Calculated properties

Y6SnSe3S2 (C2/m)
functional: r²SCAN
⟨V_Bader⟩(Y): 16.2 Å^3
⟨V_Bader⟩(Sn): 38.0 Å^3
⟨V_Bader⟩(Se): 32.5 Å^3
⟨V_Bader⟩(S): 28.5 Å^3

orthorhombic NpO2Cl2 (Pnma)
functional: r2SCAN+U
⟨V_Bader⟩(Np): 15.4 Å^3
⟨V_Bader⟩(O): 16.5 Å^3
⟨V_Bader⟩(Cl): 29.1 Å^3

trigonal LaGeI (P-3m1)
functional: r2SCAN+rVV10
⟨V_Bader⟩(La): 23.8 Å^3
⟨V_Bader⟩(Ge): 24.5 Å^3
⟨V_Bader⟩(I): 48.7 Å^3

rhombohedral Ag6InF12 (R-3)
functional: r²SCAN
⟨V_Bader⟩(Ag): 17.4 Å^3
⟨V_Bader⟩(In): 11.2 Å^3
⟨V_Bader⟩(F): 13.8 Å^3

monoclinic MnNbTe4 (P2/m)
functional: r2SCAN+rVV10
⟨V_Bader⟩(Mn): 12.6 Å^3
⟨V_Bader⟩(Nb): 15.7 Å^3
⟨V_Bader⟩(Te): 34.5 Å^3

monoclinic Na5OsO6 (C2/m)
functional: r²SCAN
⟨V_Bader⟩(Na): 7.9 Å^3
⟨V_Bader⟩(Os): 9.6 Å^3
⟨V_Bader⟩(O): 15.4 Å^3

monoclinic K3Cr4O12(PO4) (Cc)
functional: r²SCAN
⟨V_Bader⟩(K): 20.0 Å^3
⟨V_Bader⟩(Cr): 7.4 Å^3
⟨V_Bader⟩(P): 2.7 Å^3
⟨V_Bader⟩(O): 18.1 Å^3

orthorhombic KSrPS4 (Pnma)
functional: r2SCAN+rVV10
⟨V_Bader⟩(K): 22.2 Å^3
⟨V_Bader⟩(Sr): 18.6 Å^3
⟨V_Bader⟩(P): 9.8 Å^3
⟨V_Bader⟩(S): 32.2 Å^3

orthorhombic In5As3S3 (Pmm2)
functional: r2SCAN+rVV10
⟨V_Bader⟩(In): 21.6 Å^3
⟨V_Bader⟩(As): 32.0 Å^3
⟨V_Bader⟩(S): 34.5 Å^3

Tl3RuBr7 (P1)
functional: r2SCAN+rVV10
⟨V_Bader⟩(Tl): 31.4 Å^3
⟨V_Bader⟩(Ru): 13.9 Å^3
⟨V_Bader⟩(Br): 31.6 Å^3

monoclinic BaAl2Cl8 (P2/c)
functional: r2SCAN+rVV10
⟨V_Bader⟩(Ba): 26.4 Å^3
⟨V_Bader⟩(Al): 4.5 Å^3
⟨V_Bader⟩(Cl): 34.7 Å^3

Tl2ZnBr4 (P21/m)
functional: r2SCAN+rVV10
⟨V_Bader⟩(Tl): 31.7 Å^3
⟨V_Bader⟩(Zn): 13.1 Å^3
⟨V_Bader⟩(Br): 36.3 Å^3

orthorhombic C5H6NO3P (Pna21)
functional: r2SCAN+rVV10
⟨V_Bader⟩(C): 10.7 Å^3
⟨V_Bader⟩(H): 4.4 Å^3
⟨V_Bader⟩(P): 3.4 Å^3
⟨V_Bader⟩(O): 18.2 Å^3
⟨V_Bader⟩(N): 13.6 Å^3

tetragonal Na2C2 (I41/acd)
functional: r²SCAN
⟨V_Bader⟩(Na): 10.0 Å^3
⟨V_Bader⟩(C): 24.9 Å^3

orthorhombic Bi3PtO7 (C2221)
functional: r²SCAN
⟨V_Bader⟩(Bi): 17.1 Å^3
⟨V_Bader⟩(Pt): 12.9 Å^3
⟨V_Bader⟩(O): 13.1 Å^3

InAlO2 (R-3m)
functional: r²SCAN
⟨V_Bader⟩(In): 18.0 Å^3
⟨V_Bader⟩(Al): 3.3 Å^3
⟨V_Bader⟩(O): 12.8 Å^3